crystal	symmetry	system	theory	remark	result
GeSi3	P-4m2	Ta on Si's site, an ordered alloy, on the 2g site with 2 Si + 2 Ge neighbours at a mean 2.38 Å	DD-RSH-CAM	a charge may not be stable; this method missed its lab check on levels	no-phonon line energy for hole trapping by the defect in charge state 0 0.47 eV
2H-tungsten(IV) selenide	-	Se-site C	DFT-HSE06	-	no-phonon line energy for hole trapping by the defect in charge state -1 0.81 eV; relaxation energy for hole capture in charge state -1 0.06 eV; photoluminescence peak energy for radiative recombination of a valence-band hole with the defect in charge state -1 0.75 eV; full width at half maximum of the emission band at 300 K for hole capture at charge -1 0.13 eV
tetragonal perovskite barium metatitanate	-	Ba-site Mo	DD-RSH-CAM	the perfect host is probably unstable at 0 K	0–0 transition energy for electron capture starting from charge state +4 2.24 eV; reorganisation energy λ for electron capture by a centre of charge +4 1.23 eV; avg. phonon energy (e⁻ capture at q = +4) 85 meV; Huang–Rhys factor S (lower bound, electron capture, q = +4) 14.5; classical CC-diagram barrier to nonradiative electron trapping by a defect of charge +4 0.21 eV; E_em (radiative e⁻ capture, initial charge +4) 1.01 eV
zinc-blende CdS	F-43m	Si on S's site	r²SCAN with HSE06 band edges	an unsure finite-size correction	0–0 transition energy for electron capture starting from charge state +4 1.09 eV; reorganisation energy λ for electron capture by a centre of charge +4 0.77 eV; avg. phonon energy (e⁻ capture at q = +4) 9 meV; Huang–Rhys factor S (lower bound, electron capture, q = +4) 89.7; classical CC-diagram barrier to nonradiative electron trapping by a defect of charge +4 0.03 eV
GaN (gallium mononitride)	-	Ga-site Fe	r²SCAN with HSE06 band edges	this method missed its lab check on levels	0–0 transition energy for electron capture starting from charge state +1 2.68 eV; reorganisation energy λ for electron capture by a centre of charge +1 0.42 eV; avg. phonon energy (e⁻ capture at q = +1) 75 meV; Huang–Rhys factor S (lower bound, electron capture, q = +1) 5.5; classical CC-diagram barrier to nonradiative electron trapping by a defect of charge +1 3.08 eV; FWHM at 300 K of the luminescence from electron capture by a centre of charge +1 0.44 eV
ZnSe (zinc monoselenide)	-	W interstitial	DD-RSH-CAM	a lower state may be missing; this method missed its lab check on levels	no-phonon line energy for hole trapping by the defect in charge state +1 1.91 eV; relaxation energy for hole capture in charge state +1 0.30 eV; mean phonon energy ħω for hole capture at q = +1 23 meV; lower limit of the Huang-Rhys parameter for hole capture at q = +1 12.9; ΔE_b (classical, nonradiative hole capture, q = +1) 2.15 eV; photoluminescence peak energy for radiative recombination of a valence-band hole with the defect in charge state +1 1.61 eV
cubic yttrium sesquioxide	Ia-3	Y-site Pt, on the 24d site with 6 O neighbours at a mean 2.28 Å	r²SCAN with HSE06 band edges	a charge may not be stable	0–0 transition energy for electron capture starting from charge state 0 3.02 eV; reorganisation energy λ for electron capture by a centre of charge 0 1.36 eV; avg. phonon energy (e⁻ capture at q = 0) 45 meV; classical CC-diagram barrier to nonradiative electron trapping by a defect of charge 0 0.51 eV; FWHM at 300 K of the luminescence from electron capture by a centre of charge 0 0.69 eV
monoclinic hafnium(IV) oxide	-	C interstitial	DD-RSH-CAM	a lower state may be missing; a charge may not be stable; this method missed its lab check on levels	no-phonon line energy for hole trapping by the defect in charge state +1 4.36 eV; relaxation energy for hole capture in charge state +1 1.89 eV; mean phonon energy ħω for hole capture at q = +1 88 meV; lower limit of the Huang-Rhys parameter for hole capture at q = +1 21.4; ΔE_b (classical, nonradiative hole capture, q = +1) 0.81 eV; photoluminescence peak energy for radiative recombination of a valence-band hole with the defect in charge state +1 2.48 eV
ordered inverse spinel dizinc stannate	P4122	Sn-site Sr	r²SCAN with HSE06 band edges + a polaron self-interaction correction	-	0–0 transition energy for electron capture starting from charge state -1 1.69 eV; reorganisation energy λ for electron capture by a centre of charge -1 0.79 eV; avg. phonon energy (e⁻ capture at q = -1) 51 meV; Huang–Rhys factor S (lower bound, electron capture, q = -1) 15.6; classical CC-diagram barrier to nonradiative electron trapping by a defect of charge -1 0.25 eV; FWHM at 300 K of the luminescence from electron capture by a centre of charge -1 0.54 eV
ferroelectric lithium metaniobate	-	Ti interstitial	DD-RSH-CAM	a lower state may be missing; the guest may have taken a host atom's site; this method missed its lab check on levels	no-phonon line energy for hole trapping by the defect in charge state +3 4.12 eV; relaxation energy for hole capture in charge state +3 1.43 eV; mean phonon energy ħω for hole capture at q = +3 77 meV; lower limit of the Huang-Rhys parameter for hole capture at q = +3 18.7; ΔE_b (classical, nonradiative hole capture, q = +3) 1.26 eV; photoluminescence peak energy for radiative recombination of a valence-band hole with the defect in charge state +3 2.69 eV
wurtzite AlN	P63mc	interstitial Pd	DFT-HSE06	a lower state may be missing; this method missed its lab check on levels	0–0 transition energy for electron capture starting from charge state +1 3.81 eV; reorganisation energy λ for electron capture by a centre of charge +1 0.92 eV; avg. phonon energy (e⁻ capture at q = +1) 74 meV; Huang–Rhys factor S (lower bound, electron capture, q = +1) 12.5; classical CC-diagram barrier to nonradiative electron trapping by a defect of charge +1 2.25 eV; E_em (radiative e⁻ capture, initial charge +1) 2.88 eV
alpha-aluminium trifluoride	R-3c	F-site O	r²SCAN with HSE06 band edges	this method missed its lab check on levels	0–0 transition energy for electron capture starting from charge state 0 5.28 eV; reorganisation energy λ for electron capture by a centre of charge 0 1.86 eV; avg. phonon energy (e⁻ capture at q = 0) 73 meV; Huang–Rhys factor S (lower bound, electron capture, q = 0) 25.6; classical CC-diagram barrier to nonradiative electron trapping by a defect of charge 0 1.58 eV; FWHM at 300 K of the luminescence from electron capture by a centre of charge 0 0.92 eV
MgO (magnesium monoxide)	-	Mg-site Zr	DD-RSH-CAM	-	no-phonon line energy for hole trapping by the defect in charge state +1 6.24 eV; relaxation energy for hole capture in charge state +1 1.35 eV; mean phonon energy ħω for hole capture at q = +1 83 meV; lower limit of the Huang-Rhys parameter for hole capture at q = +1 16.3; ΔE_b (classical, nonradiative hole capture, q = +1) 4.46 eV; photoluminescence peak energy for radiative recombination of a valence-band hole with the defect in charge state +1 4.90 eV
tungstenite (tungsten(IV) sulfide)	P63/mmc	W-site B	DD-RSH-CAM	this method missed its lab check on levels	0–0 transition energy for electron capture starting from charge state 0 1.23 eV; reorganisation energy λ for electron capture by a centre of charge 0 0.05 eV; E_em (radiative e⁻ capture, initial charge 0) 1.18 eV; FWHM at 300 K of the luminescence from electron capture by a centre of charge 0 0.12 eV
β-Si3N4	P63/m	Zr on Si's site	DFT-HSE06	-	no-phonon line energy for hole trapping by the defect in charge state -1 4.48 eV; relaxation energy for hole capture in charge state -1 0.86 eV; mean phonon energy ħω for hole capture at q = -1 93 meV; lower limit of the Huang-Rhys parameter for hole capture at q = -1 9.2; ΔE_b (classical, nonradiative hole capture, q = -1) 3.83 eV; photoluminescence peak energy for radiative recombination of a valence-band hole with the defect in charge state -1 3.62 eV
Ta3N5 (tritantalum pentanitride)	Cmcm	Ni interstitial	r²SCAN with HSE06 band edges	a lower state may be missing	0–0 transition energy for electron capture starting from charge state +2 1.25 eV; reorganisation energy λ for electron capture by a centre of charge +2 0.72 eV; avg. phonon energy (e⁻ capture at q = +2) 40 meV; classical CC-diagram barrier to nonradiative electron trapping by a defect of charge +2 0.10 eV; FWHM at 300 K of the luminescence from electron capture by a centre of charge +2 0.50 eV
ceria (ceric oxide)	Fm-3m	Ce-site Ge	DFT-HSE06	-	0–0 transition energy for electron capture starting from charge state +3 2.43 eV; reorganisation energy λ for electron capture by a centre of charge +3 1.20 eV; avg. phonon energy (e⁻ capture at q = +3) 84 meV; Huang–Rhys factor S (lower bound, electron capture, q = +3) 14.3; classical CC-diagram barrier to nonradiative electron trapping by a defect of charge +3 0.32 eV; E_em (radiative e⁻ capture, initial charge +3) 1.23 eV
monoclinic gallium sesquioxide	-	O-site N, on the 4i site with 3 Ga neighbours at a mean 1.87 Å	DD-RSH-CAM	this method missed its lab check on levels	no-phonon line energy for hole trapping by the defect in charge state -1 4.29 eV; relaxation energy for hole capture in charge state -1 1.11 eV; mean phonon energy ħω for hole capture at q = -1 62 meV; lower limit of the Huang-Rhys parameter for hole capture at q = -1 17.8; ΔE_b (classical, nonradiative hole capture, q = -1) 2.29 eV; photoluminescence peak energy for radiative recombination of a valence-band hole with the defect in charge state -1 3.18 eV
4H-carborundum	-	C-site Ca, on the 2b site with 4 Si neighbours at a mean 1.88 Å	DFT-HSE06	a charge may not be stable	no-phonon line energy for hole trapping by the defect in charge state +1 1.62 eV; relaxation energy for hole capture in charge state +1 0.36 eV; mean phonon energy ħω for hole capture at q = +1 74 meV; lower limit of the Huang-Rhys parameter for hole capture at q = +1 4.8; ΔE_b (classical, nonradiative hole capture, q = +1) 1.13 eV; photoluminescence peak energy for radiative recombination of a valence-band hole with the defect in charge state +1 1.27 eV
hexagonal boron nitride	-	F interstitial	r²SCAN+rVV10 with HSE06 band edges + a polaron self-interaction correction	a lower state may be missing	0–0 transition energy for electron capture starting from charge state 0 4.09 eV; reorganisation energy λ for electron capture by a centre of charge 0 1.00 eV; avg. phonon energy (e⁻ capture at q = 0) 102 meV; classical CC-diagram barrier to nonradiative electron trapping by a defect of charge 0 2.38 eV; FWHM at 300 K of the luminescence from electron capture by a centre of charge 0 0.77 eV
HfZrO4 (hafnium zirconate)	Cmmm	O-site Br, on the 4g site with 1 Hf + 2 Zr neighbours at a mean 2.10 Å	r²SCAN with HSE06 band edges + a polaron self-interaction correction	this method missed its lab check on levels	no-phonon line energy for hole trapping by the defect in charge state 0 4.64 eV; relaxation energy for hole capture in charge state 0 0.83 eV; mean phonon energy ħω for hole capture at q = 0 73 meV; lower limit of the Huang-Rhys parameter for hole capture at q = 0 11.3; ΔE_b (classical, nonradiative hole capture, q = 0) 4.38 eV; full width at half maximum of the emission band at 300 K for hole capture at charge 0 0.62 eV
rutile tin(IV) oxide	-	Sn-site Y	DFT-HSE06	a lower state may be missing; not checked against measurements	0–0 transition energy for electron capture starting from charge state 0 2.34 eV; reorganisation energy λ for electron capture by a centre of charge 0 1.30 eV; avg. phonon energy (e⁻ capture at q = 0) 48 meV; Huang–Rhys factor S (lower bound, electron capture, q = 0) 26.9; classical CC-diagram barrier to nonradiative electron trapping by a defect of charge 0 0.21 eV; E_em (radiative e⁻ capture, initial charge 0) 1.04 eV
1T-HfS2	P-3m1	P on S's site	DFT-HSE06	not checked against measurements	0–0 transition energy for electron capture starting from charge state 0 1.29 eV
Si2CN4 (silicon carbodiimide nitride)	Aea2	C-site B	DD-RSH-CAM	a lower state may be missing; this method missed its lab check on levels	0–0 transition energy for electron capture starting from charge state 0 4.88 eV; reorganisation energy λ for electron capture by a centre of charge 0 0.76 eV; avg. phonon energy (e⁻ capture at q = 0) 111 meV; Huang–Rhys factor S (lower bound, electron capture, q = 0) 6.9; classical CC-diagram barrier to nonradiative electron trapping by a defect of charge 0 5.58 eV; E_em (radiative e⁻ capture, initial charge 0) 4.12 eV